Formula; System; Functional; Remark; Oxygen-17 quadrupolar coupling C_Q [MHz]
amorphous InGaZnO4; "O atom (bonded to 2 In, 1 Ga and 1 Zn; 3.26 Å from the defect) (the lower in coupling of 2 such) at an O vacancy holding two H (charge +2; as one H on metal and a hydroxyl; the missing O was bonded to 1 Ga and 3 Zn; nearest metals Zn at 1.8 Å, Zn at 1.9 Å, Zn at 2.7 Å, Ga at 3.1 Å and In at 3.4 Å)"; HSE06 on r2SCAN geometries; "such values missed their lab check; a learned potential made the glass"; 2.27